- bond-breaking step BH3* → BH2* + hydrogen adatom on molybdenum (321) with a preadsorbed (CH3)3CN density of 3.0 nm⁻², A = 1.67 nm²: RPBE//rev-vdW-DF2 (remark: the layer has a lower arrangement that the search missed; counts from the reactant's rearranged layer; the search may have missed a lower arrangement of the layer; the clean surface's cell may differ in width) energy of the transition state less that on the clean surface, both relative to the gas -0.08 eV
- the reaction H2* + Cl* → HCl* + H* on Si-terminated MnP-type RhSi(011) (axes b < a < c) precovered with 8.8 Cl per nm², 1.58 nm² cell: r²SCAN+rVV10//rev-vdW-DF2 (remark: the same calculation in rev-vdW-DF2 missed its lab check on clean surfaces' barriers; it binds differently on the clean surface) energy of the transition state less that on the clean surface, both relative to the gas 0.50 eV
- the reaction Al(C2H5)3* → Al(C2H5)2* + C2H5* on Al-terminated γ-TiAl(110) precovered with 6.6 C2H5 per nm², 1.37 nm² cell: RPBE//rev-vdW-DF2 (remark: the barrier may be too high, as the path starts above the reactants' lowest state; the saddle has no imaginary mode on a rigid slab; the surface itself rearranges; the layer rearranges into a higher form than its reference, and a lower one may exist; may include a further rebuilding of the surface; it binds differently on the clean surface) energy of the transition state less that on the clean surface, both relative to the gas 5.42 eV
- reaction Ir(C2H4)2(acac)* → Ir(C2H4)(acac)* + C2H4* on Ir(211) precovered with 7.7 O per nm², 1.82 nm² cell, acac: acetylacetonate: RPBE//rev-vdW-DF2 (remark: DFT didn't follow the whole path; the clean surface's value is doubtful; it binds differently on the clean surface) energy of the transition state less that on the clean surface, both relative to the gas 1.75 eV
- reaction SiH2Cl2* → SiHCl2* + H* on Si-terminated PtSi(011) (axes b < a < c) precovered with 3.8 CH2CHCH2 per nm², A = 1.58 nm²: RPBE//rev-vdW-DF2 (remark: it binds differently on the clean surface) energy of the transition state less that on the clean surface, both relative to the gas 0.99 eV
- Langmuir–Hinshelwood step SiH4* + I* → SiH3* + HI* on I-precovered (5.2 I per nm²), Si-terminated NbSi2(10-12), A = 1.53 nm²: RPBE//rev-vdW-DF2 (remark: the barrier may be too high, as the path starts above the reactants' lowest state; the layer rearranges into a higher form than its reference, and a lower one may exist) energy of the transition state less that on the clean surface, both relative to the gas 1.69 eV
- the reaction Rh(acac)(cod)* + O* → Rh(cyclo[CH2CH2CHCHCH2CHCHCH])(acac)* + OH* on Rh(211) precovered with 7.9 O per nm², 1.78 nm² cell, acac: acetylacetonate, cod: 1,5-cyclooctadiene: rev-vdW-DF2 (remark: this method missed its lab check on clean surfaces' barriers; the layer rearranges into a higher form than its reference, and a lower one may exist; the clean surface was searched harder than the layer; it binds differently on the clean surface; the clean surface's cell may differ in width) energy of the transition state less that on the clean surface, both relative to the gas 2.94 eV
- reaction Ti(CH3)2Cp2* + H* → Ti(CH3)2(Cp)* + CpH* on Si-terminated C54-TiSi2(111) precovered with 13.2 H per nm², A = 1.82 nm²: r²SCAN+rVV10//rev-vdW-DF2 (remark: the same calculation in rev-vdW-DF2 missed its lab check on clean surfaces' barriers; the layer has a lower arrangement that the search missed; the surface itself rearranges; the layer rearranges into a lower form than its reference; the search may have missed a lower arrangement of the layer; may include a further rebuilding of the surface; only an estimate, as no saddle converged; the clean surface's cell may differ in width; the clean surface's value is doubtful) energy of the transition state less that on the clean surface, both relative to the gas -0.31 eV
- reaction Ru(Me-amd)2(CO)2* → Ru(Me-amd)(CO)2* + Me-amd* on Ru(0001) precovered with 1.3 Me-amd per nm², 1.59 nm² cell, Me-amd: N,N'-dimethylacetamidinate: r²SCAN+rVV10//rev-vdW-DF2 (remark: the same calculation in rev-vdW-DF2 missed its lab check on clean surfaces' barriers; the search may have missed a lower arrangement of the layer; the clean surface was searched harder than the layer; it binds differently on the clean surface) energy of the transition state less that on the clean surface, both relative to the gas 0.57 eV
- hydrogen transfer to the surface (SiH2Cl2* → SiHCl2* + H*) on Si-terminated Mo3Si(110) with an initial Si adatom density of 8.9 nm⁻², A = 1.35 nm²: rev-vdW-DF2 (remark: this method missed its lab check on clean surfaces' barriers; it binds differently on the clean surface) energy of the transition state less that on the clean surface, both relative to the gas 1.25 eV
- surface reaction TaCl5* → TaCl4* + Cl* over Si-terminated TaSi2(10-12) with a preadsorbed Cl density of 7.9 per nm², A = 1.53 nm²: RPBE//rev-vdW-DF2 (remark: the layer has a lower arrangement that the search missed; the saddle has no imaginary mode on a rigid slab; the surface itself rearranges; counts from the reactant's rearranged layer; the top may be too high, as its layer is in a higher form than the reactant's; may include a further rebuilding of the surface; it binds differently on the clean surface) energy of the transition state less that on the clean surface, both relative to the gas 3.43 eV
- reaction AlH3(N(CH3)3)* → AlH2(N(CH3)3)* + H* on Al-terminated Al3Ta(110) precovered with 7.2 Cl per nm², A = 1.4 nm²: r²SCAN+rVV10//rev-vdW-DF2 (remark: the same calculation in rev-vdW-DF2 missed its lab check on clean surfaces' barriers; the layer has a lower arrangement that the search missed; the surface itself rearranges; may include a further rebuilding of the surface; the clean surface's value is doubtful) energy of the transition state less that on the clean surface, both relative to the gas -0.03 eV
- NH2* → NH* + H* on a RuSi(110) slab (CsCl type, Ru/Si-terminated) with a preadsorbed Si coverage of 14.4 nm⁻², A = 0.97 nm²: optB88-vdW//rev-vdW-DF2 (remark: the same calculation in rev-vdW-DF2 missed its lab check on clean surfaces' barriers) energy of the transition state less that on the clean surface, both relative to the gas -0.76 eV
- H elimination from the cod ligand, Cu(hfac)(cod)* → Cu(cyclo[CCH2CH2CHCHCH2CH2CH])(hfac)* + H*, on Al-terminated θ-CuAl2(001) at a CH3 precoverage of 3.8 nm⁻², 1.83 nm² cell, cod: 1,5-cyclooctadiene, hfac: hexafluoroacetylacetonate: RPBE//rev-vdW-DF2 (remark: the surface itself rearranges; the search may have missed a lower arrangement of the layer; the barrier may be too low, as DFT didn't follow the whole path; the clean surface was searched harder than the layer; the clean surface's value is doubtful; it binds differently on the clean surface) energy of the transition state less that on the clean surface, both relative to the gas 0.60 eV
- reaction Si3H8* → SiH3SiHSiH3* + H* on Si-terminated NiSi2(111) precovered with 1.7 PF3 per nm², A = 1.15 nm²: RPBE//rev-vdW-DF2 (remark: it binds differently on the clean surface) energy of the transition state less that on the clean surface, both relative to the gas 0.13 eV
- reaction SiH3CH3* → CH3* + SiH3* on Si-terminated tetragonal MoSi2(112) precovered with 3.6 (Cp) per nm², A = 1.65 nm²: rev-vdW-DF2 (remark: this method missed its lab check on clean surfaces' barriers; the barrier may be too high, as the path starts above the reactants' lowest state; the layer rearranges into a higher form than its reference, and a lower one may exist; the search may have missed a lower arrangement of the layer; the clean surface was searched harder than the layer; the clean surface's cell may differ in width; it binds differently on the clean surface) energy of the transition state less that on the clean surface, both relative to the gas 1.32 eV
- reaction Si2Cl6* → 2 SiCl3* on Ni/Si-terminated NiSi(111) precovered with 1.9 Me-amd per nm², 1.54 nm² cell, Me-amd: N,N'-dimethylacetamidinate: rev-vdW-DF2 (remark: this method missed its lab check on clean surfaces' barriers; the search may have missed a lower arrangement of the layer; only an estimate, as no saddle converged; the clean surface's cell may differ in width; the clean surface's value is doubtful) energy of the transition state less that on the clean surface, both relative to the gas -0.15 eV
- reaction Co(tmeda)Cl2* → Co(CH3N(CH2)CH2CH2N(CH3)CH3)Cl2* + H* on Si-terminated CoSi2(111) precovered with 6.1 I per nm², 1.49 nm² cell, tmeda: tetramethylethylenediamine: RPBE//rev-vdW-DF2 (remark: the layer rearranges into a higher form than its reference, and a lower one may exist; the search may have missed a lower arrangement of the layer; the barrier may be too low, as DFT didn't follow the whole path; the clean surface was searched harder than the layer; it binds differently on the clean surface) energy of the transition state less that on the clean surface, both relative to the gas 2.62 eV
- dissociation of adsorbed SiH3CH3 into SiH2CH3* and H* on the Co/Si-terminated (100) surface of CoSi at a Cp precoverage of 1.9 nm⁻², A = 1.56 nm²: r²SCAN+rVV10//rev-vdW-DF2 (remark: the same calculation in rev-vdW-DF2 missed its lab check on clean surfaces' barriers; the slab's lower magnetic state isn't used; the clean surface's cell may differ in width) energy of the transition state less that on the clean surface, both relative to the gas -0.03 eV
- reaction Al(C2H5)3* → Al(C2H5)2* + C2H5* on Al/Sc-terminated Al3Sc(111) precovered with 5.2 I per nm², A = 1.16 nm²: rev-vdW-DF2 (remark: this method missed its lab check on clean surfaces' barriers; the saddle has no imaginary mode on a rigid slab; it binds differently on the clean surface) energy of the transition state less that on the clean surface, both relative to the gas 0.96 eV
- reaction Al(CH3CH(CH2)CH3)3* → Al(CH3CH(CH2)CH3)2* + CH3CH(CH2)CH3* on Al-terminated RuAl(100) precovered with 2.5 (Cp) per nm², A = 1.61 nm²: r²SCAN+rVV10//rev-vdW-DF2 (remark: the same calculation in rev-vdW-DF2 missed its lab check on clean surfaces' barriers; the clean surface was searched harder than the layer; it binds differently on the clean surface) energy of the transition state less that on the clean surface, both relative to the gas 0.72 eV